First-principles data

DD-PBE0 on HSE06 geometries run on monoclinic ZrO2 (P21/c), N on O's site next to Y on Zr's site, charge +1, spin 1/2, on the O site with 3 Zr at a mean 2.09 Å, about C1 symmetry, nucleus: Zr with 6 O at 2.07 to 2.28 Å and 1 N at 2.28 Å, 2.28 Å from the atom with the most spin (remark: the isotropic part lacks core polarization) finished: ⁹¹Zr anisotropic hyperfine coupling constant b (A∥ = a + 2b) = 0.64 MHz
HSE06 on r2SCAN geometries run on non-crystalline In–Ga–Zn oxide with [In]:[Ga]:[Zn] = 1:3:2, Zn atom (bonded to 4 O; 3.68 Å from the defect) at an O vacancy (charge +2; the missing O was bonded to 2 In and 1 Ga; nearest metals In at 2.2 Å, Ga at 2.8 Å, In at 3.0 Å, Zn at 3.2 Å and Ga at 3.3 Å) (remark: such values missed their lab check; a learned potential made the glass) finished: nuclear quadrupole coupling constant C_Q of ⁶⁷Zn = 26.8 MHz
HSE06 on r2SCAN geometries run on GaAlAs₂ (space group P-4m2) with 12.5% of the Al atoms replaced by Cd (1.4×10²¹ cm⁻³), ordered alloy supercell, periodic charge-neutral doping, pristine r2SCAN lattice constants, SOC not included (remark: this method missed its lab check; the mass is rough, as the band is strongly mixed) finished: hole optical effective mass = 0.509 mₑ, ħω_p = 1.93 eV
HSE06 run on baddeleyite-type hafnium dioxide, sulfur at the oxygen position paired with aluminum at the hafnium position (SO–AlHf), charge 0, spin 1/2, on the O site with 3 Hf at a mean 2.08 Å, about C1 symmetry, nucleus: O with 3 Hf at 2.05 to 2.14 Å, 2.67 Å from the atom with the most spin (remark: this charge is never the stable one) finished: net p-electron spin within the atom's projector augmented-wave sphere = 0.035 electrons
HSE06 on r2SCAN geometries run on one excess La atom in amorphous Si-rich silicon nitride (SiN) hydrogenated to 13 at.% H, EF = (E_VBM + E_CBM)/2 (remark: not checked against measurements; the glass is a bond-switching model) finished: energetically favored charge state = 1 e
PBEsol run on VN (Fm-3m), in tension along [100], other stresses relaxed (remark: the same calculation in r2SCAN missed its lab check; in r2SCAN the structure is unstable, or nearly so, even before it's strained; earlier instabilities weren't tested) finished: theoretical tensile strength, taken at the first true-stress peak = 34.5 GPa
CCSD(T)//ωB97X-D3(BJ) run on gas-phase ligand exchange between MoH(O)₂F and SiH₄ to form MoH₂(O)₂ and SiH₃F (remark: not checked against measurements; its basis overbinds saddles with such heavy atoms, so the barrier is probably too low) finished: activation enthalpy at 298 K relative to the separated reactants on the singlet surface = 57.2 kJ mol⁻¹
LC-ωPBE-D3(BJ)/SMD//B3LYP-D4 run on water attack that cleaves the Sn–N bond of the oxidized tin nitride surface model SnF₃-NHSn(OH)₃ in an aqueous medium, extra explicit H2O: 3, medium: pure water, reaction: hydrolysis (remark: this method missed its lab check; the metal has fewer neighbors than in many solids, so may react far more easily than its film; the metal may hold too few waters; ωB97M-V's barriers on metals are below measured ones; forms with a further bridge, which can be much lower, were left out) finished: Gibbs free energy barrier at 25 °C (largest rise from the reactants or any preceding minimum) = 91.5 kJ mol⁻¹, lg(k/s⁻¹) per bond from Eyring theory in pure H2O at 25 °C = -3.2